First-principles data

Q: What does CCSD(T)//ωB97X-D3(BJ) give for the dissociative (e,2e) ionization of gas-phase AlH2(OH) to OH⁺ and neutral AlH2 (remark: not checked against measurements)?
A: The thermochemical threshold at 0 K is 18.51 eV.

Task: estimate the ωB97X-D3(BJ) result for the product adduct of the vapor-phase abstraction step TaCl5 + SiCl3 → TaCl4 + SiCl4 (doublet state).
Answer: S − S(separated reactants) at 298 K and 1 bar -156.8 J/(mol K), additional inter-reactant Ta–Cl bond distance 2.84 Å, Mayer bond order of the additional Ta–Cl bond between the two reactants 0.21, Hirshfeld charge of the first reactant fragment -0.28 e and sum of atomic spin populations over the first reactant 0.96

Q: What does HSE06 ΔSCF on r2SCAN+rVV10 geometries give for a C atom (bonded to 3 H and C; one of 8 alike) of intact adsorbed Ti(OiPr)4 on Si3N4(0001) (β phase, NH2: 6.0 nm⁻², NH: 6.0 nm⁻²) (surface coverage 0.67 nm⁻²) (remark: its lab check passed, but had no case like this)?
A: The carbon 1s ionisation energy referred to the adsorbate-free surface's vacuum level after calibration against a single measured line is 289.02 eV.

Q: What does rev-vdW-DF2//r2SCAN+rVV10 give for WCl5(ads) on Si0.5Ge0.5(100)-(2×1)-H, with two H per dimer, one on each atom (molecularly adsorbed at 0.82 per nm²) (remark: not checked against measurements; one random arrangement of the alloy)?
A: The electronic adsorption energy ΔE_ads, exothermic negative is -0.84 eV.